{"compound": "Ti(NMe2)4 adsorbed on hydroxylated anatase TiO2(001), with 4.7 terminal OH per nm²", "system": "coverage 0.78 per nm², intact", "method": "ωB97M-V//r2SCAN+rVV10", "remark": "not checked against measurements; the real surface's reconstruction is left out; at best metastable, as a reacted form is lower in r2SCAN+rVV10", "E_ads (negative for stable adsorption) [eV]": -1.67}
{"compound": "gas-phase reaction [LaH3]2 → 2 LaH3", "method": "CCSD(T)//PBE0-D3(BJ)", "remark": "not checked against measurements", "enthalpy change of dissociation at 298 K [kJ mol⁻¹]": 298.5}
{"compound": "ordered Mg₀.₆₂₅Hg₀.₃₇₅", "space_group": "No. 193", "system": "at the r2SCAN equilibrium geometry", "method": "LAK", "ρ₀λ product along a (constant mean free path approximation) [×10⁻¹⁶ Ω m²]": 18.1, "(ρ₀λ)_c, constant mean free path [×10⁻¹⁶ Ω m²]": 15.1, "resistivity × mean free path (constant MFP, based on direction-averaged conductivity) [×10⁻¹⁶ Ω m²]": 17.0}
{"compound": "monolayer MoS2, with one top S in 16 missing", "system": "etch step HBr(g) → Br (on 1 Mo) + H (on 2 Mo) (HBr splitting its H-Br bond, starting over Mo and S), surface area of 1.40 nm² per cell", "method": "transition-state theory on r2SCAN+rVV10", "remark": "not checked against measurements", "lg(r/s⁻¹) per free surface site at 25 °C, starting from the gas at a pressure of 1 Torr": -0.4, "lg(r/s⁻¹) per free surface site at 250 °C, starting from the gas at a pressure of 1 Torr": 1.1, "lg(r/s⁻¹) per free surface site at 600 °C, starting from the gas at a pressure of 1 Torr": 2.2, "log10 of the rate coefficient in s⁻¹ for crossing the activation barrier from the adsorbed state, 25 °C": 4.8, "log10 of the rate coefficient in s⁻¹ for crossing the activation barrier from the adsorbed state, 250 °C": 8.1, "log10 of the rate coefficient in s⁻¹ for crossing the activation barrier from the adsorbed state, 600 °C": 9.9}
{"compound": "Si(100)-(2×1), with one OH and one H on each dimer, and every OH on the same side of the row", "system": "etch step (*Si)2(*SiH)Si(OH) + H2O(g) → (*Si)(*SiH)Si(OH)2 + *SiH (H2O breaking the Si-Si back bond), 1.18 nm² cell", "method": "transition-state theory on rev-vdW-DF2//r2SCAN+rVV10", "remark": "r2SCAN+rVV10 missed its lab check on barriers", "lg(r/s⁻¹) per free surface site at 25 °C, starting from the gas at a pressure of 1 Torr": -13.7, "lg(r/s⁻¹) per free surface site at 250 °C, starting from the gas at a pressure of 1 Torr": -7.1, "lg(r/s⁻¹) per free surface site at 600 °C, starting from the gas at a pressure of 1 Torr": -3.4, "log10 of the rate coefficient in s⁻¹ for crossing the activation barrier from the adsorbed state, 25 °C": -13.0, "log10 of the rate coefficient in s⁻¹ for crossing the activation barrier from the adsorbed state, 250 °C": -2.1, "log10 of the rate coefficient in s⁻¹ for crossing the activation barrier from the adsorbed state, 600 °C": 3.6}
{"compound": "amorphous mixed oxide of indium, gallium and zinc in the atomic proportions 1:1:4", "system": "O atom (neighbours Ga at 1.85 Å (which has 4 O), Zn at 2.01 Å (4 O), Zn at 2.01 Å (5 O), Zn at 2.03 Å (4 O)), pristine structure from quench run 4, 1 eV line broadening, absolute energy scale set by the measured peak of ZnO", "method": "LAK with a full core hole on r2SCAN geometries", "remark": "such values missed their lab check; a learned potential made the glass", "O K-edge onset energy (σ = 0.25 Mb) [eV]": 532.44, "O K-edge XAS centroid (528–548 eV) [eV]": 538.60, "1st peak energy in O K-XANES (of 2 peaks) [eV]": 534.7, "O K-edge XAS peak position (peak 2 of 2) [eV]": 536.8}
{"compound": "m-HfO₂", "system": "F incorporated on the O sublattice next to a missing O atom (FO–VO), most stable configuration of each charge state", "method": "HSE", "remark": "the pair may not be bound; the supercell may bias an open shell's anisotropy; not checked against measurements", "lowest principal elastic dipole moment at charge +2 and EF = Ev (positive sign: defect expands the lattice) [eV]": -5.7, "middle of the three eigenvalues of the elastic dipole P, charge state q = +2, Fermi level pinned at the VBM, P > 0 for expansion [eV]": 1.6, "largest eigenvalue of the defect force-dipole tensor at charge +2, with the Fermi level at the valence band edge (positive when the defect expands the lattice) [eV]": 3.3}
{"compound": "O vacancy near the amorphous HfO₂/amorphous InGaZn₄O₇ interface", "system": "a-InGaZn₄O₇ side, 6.6 Å from interface 2, local coordination 1 Ga + 1 In + 2 Zn", "method": "HSE", "remark": "one site in one model", "net spin moment, q = 0 [μ_B]": 0.00, "smallest Ga-Zn spacing across the vacancy for defect charge 0 [angstrom]": 2.70}
{"compound": "gas-phase dissociation GaH3(NCMe)⁻ → GaH2(NCMe)⁻ (as loosely held pieces) + H", "system": "NCMe: acetonitrile", "method": "ωB97M-V//ωB97X-D3(BJ)", "remark": "not checked against measurements", "dissociation energy at 0 K [eV]": 2.46}
{"compound": "amorphous mixed oxide of indium, gallium and zinc in the atomic proportions 5:1:6", "system": "O atom (bonded to 1 In and 3 Zn; 3.67 Å from the defect) at interstitial H (charge +1; as a hydroxyl; nearest metals Zn at 2.5 Å, Zn at 2.6 Å, In at 2.6 Å, In at 2.6 Å and In at 2.8 Å)", "method": "r²SCAN", "remark": "not checked against measurements; a learned potential made the glass; without the cell's charged background, about 0.2 eV higher per unit of positive charge; with the core hole its sign may differ", "initial-state chemical shift of the O 1s binding energy from its mean in the defect-free film [eV]": 0.27, "initial-state O 1s core-level shift (CLS) from the same atom's binding energy in the pristine structure [eV]": 0.14}
{"compound": "amorphous mixed oxide of indium, gallium and zinc in the atomic proportions 2:2:1", "system": "O atom (bonded to 3 In at 2.13 to 2.29 Å), pristine, quenched model 8", "method": "HSE06 on r2SCAN geometries", "remark": "such values missed their lab check; a learned potential made the glass", "¹⁷O C_Q [MHz]": 4.23}
{"compound": "single K atom on freestanding 1H-WSe₂ monolayer with two adjacent Se column vacancies (four Se atoms missing)", "method": "r2SCAN+rVV10", "remark": "this method missed its lab check", "adsorption energy at the most stable site, relative to the isolated atom (positive = bound) [eV]": 2.75, "saddle-point energy for passing through, measured from the free-atom limit [eV]": -0.59, "adsorption energy at the most stable site relative to bulk K, negative if more stable than the bulk [eV]": -1.83, "relative energy of the pass-through transition state (zero: K atom in its bulk) [eV]": 0.33, "energy at the most stable site relative to an adatom on the pristine sheet [eV]": -1.53, "energy change from an adatom on the pristine sheet to the transition state for crossing the sheet [eV]": 0.63}
{"compound": "amorphous mixed oxide of indium, gallium and zinc in the atomic proportions 4:2:3", "system": "In atom (bonded to 5 O; to 6 O without the defect; 3.96 Å from the defect) at an O vacancy (charge 0; the missing O was bonded to 1 In and 2 Ga; nearest metals Ga at 1.5 Å, In at 1.7 Å, Ga at 2.9 Å, In at 3.0 Å and Zn at 3.2 Å)", "method": "LAK on r2SCAN geometries", "remark": "such values missed their lab check, which had only other elements; a learned potential made the glass", "C_Q (e²qQ/h) of ¹¹⁵In [MHz]": -283}
{"compound": "Cl-covered Ge(110)", "system": "reaction GeH4(g) + Cl* → H* + GeH3Cl(g) (exchange with a surface group; the two bonds swap partners) at a surface Ge atom, A = 1.36 nm² per surface cell", "method": "rev-vdW-DF2//r2SCAN+rVV10", "remark": "not checked against measurements; includes the strain of a crowded layer", "forward reaction barrier from the adsorbed state [eV]": 1.75, "TS energy vs. separated reactants [eV]": 1.47, "reverse activation energy from the adsorbed products [eV]": 0.75}
{"compound": "an isolated pair of neutral Cu and Kr atoms", "system": "lowest electronic state found, head-on collision, by centre-of-mass energy", "method": "scalar-relativistic PBE0", "remark": "not checked against measurements", "turning-point distance for a collision energy of 1 eV [angstrom]": 2.060, "turning-point distance for a collision energy of 3 eV [angstrom]": 1.806, "turning-point distance for a collision energy of 10 eV [angstrom]": 1.537, "turning-point distance for a collision energy of 30 eV [angstrom]": 1.289, "turning-point distance for a collision energy of 100 eV [angstrom]": 1.019, "turning-point distance for a collision energy of 300 eV [angstrom]": 0.803}
{"compound": "zincblende GaAs", "system": "Mn incorporated on the Ga sublattice (MnGa), defect conc. 1E20/cm3, q = -1, 5 unpaired e⁻, excl. free-carrier scattering", "method": "PBEsol (partly with r2SCAN force constants) + T-matrix and Boltzmann transport", "remark": "the same calculation in r2SCAN missed its lab check on dopants that give free carriers; the defect's scattering is probably a little low; leaves out scattering by the defect's spin or reorientation", "phonon heat conductivity at a temperature of 200 K [W m-1 K-1]": 37.3, "phonon heat conductivity at a temperature of 400 K [W m-1 K-1]": 19.5, "phonon heat conductivity at a temperature of 600 K [W m-1 K-1]": 13.1}
{"compound": "gas-phase dissociative ionization e⁻ + SiCpMe3 → SiCpMe2⁺ + CH3 + 2 e⁻", "method": "B2GP-PLYP-D3(BJ)//ωB97X-D3(BJ)", "remark": "not checked against measurements", "reaction threshold energy from thermochemistry at 0 K [eV]": 9.31}
{"compound": "thermal ALD of Ru on Ru(0001) from Ru3(CO)12, then O2, then CH3OH", "system": "doses: 10 Pa for 2 s then 100 Pa for 10 s then 100 Pa for 10 s, with 5 s purges", "method": "a mean-field microkinetic model on RPBE//rev-vdW-DF2 (worse than guessing on published processes)", "remark": "this model missed its lab check; the model has no sink for the precursor's carbon, so any that stays limits growth; unlimited, CVD-like growth from an endless supply of gas", "net growth per cycle of ruthenium at a deposition temperature of 100 °C [atoms/nm²]": 1200, "net growth per cycle of ruthenium at a deposition temperature of 200 °C [atoms/nm²]": 140000, "net growth per cycle of ruthenium at a deposition temperature of 300 °C [atoms/nm²]": 150000, "net growth per cycle of ruthenium at a deposition temperature of 400 °C [atoms/nm²]": 140000}
{"compound": "N on O's site in a stack of amorphous SiO2 between TiN(001) electrodes with 1.7 more O per nm²", "system": "1.9 Å from the electrode's outer plane at interface 1, at a site bonded to 2 Si + 1 Ti, 8.6×10¹³ per cm²", "method": "LAK", "remark": "one site in one model; not checked against measurements", "E_form (EF = electrode Fermi level, μ referenced to molecular N₂ and O₂) [eV]": 2.89}
{"compound": "Si dangling bond (backed by two O and one Ge) near the interface of SiO2 on Ge(001)", "system": "1.1 Å into the amorphous SiO2 from interface 2, total charge 0, reaction: Si• + HF → Si-F + H", "method": "r²SCAN", "remark": "one path at one site in one model; the released atom ends up bonded, not free; not checked against measurements", "activation barrier in the forward direction [eV]": 0.13}
{"compound": "loss of one I atom from adsorbed SiH₂I to the surface, forming SiH₂* and I*, on Si-terminated NiSi₂(111)", "method": "r2SCAN+rVV10//rev-vdW-DF2", "remark": "not checked against measurements", "ΔE_rxn (species adsorbed separately) [eV]": -0.19}
{"compound": "gas-phase reaction VEt4 → VEt3 + Et", "method": "ωB97M(2)//PBE0-D3(BJ)", "bond dissociation energy at 298 K (as an enthalpy) [kJ mol⁻¹]": 203.1}
{"compound": "gaseous AlMe2(NCO)", "system": "name: (isocyanato)dimethylaluminium", "method": "r2SCAN-D4//ωB97X-D3(BJ)", "remark": "not checked against measurements", "vertical ionisation energy (VIE) [eV]": 9.39, "adiabatic ionization potential [eV]": 9.16, "adiabatic electron affinity (EA_a) [eV]": 0.52, "anion vertical detachment energy [eV]": 1.42}
{"compound": "gaseous Sn(OtBu)4", "system": "name: tetrakis(tert-butoxo)tin", "method": "ωB97M-V//ωB97X-D3(BJ)", "O 2p weight in the excess-electron MO of the relaxed anion [%]": 34, "Sn 5s weight in the excess-electron MO of the relaxed anion [%]": 30, "Sn 5p weight in the excess-electron MO of the relaxed anion [%]": 22, "C 2p weight in the excess-electron MO of the relaxed anion [%]": 6, "RMS radius of the excess-electron orbital in the relaxed anion [angstrom]": 2.1}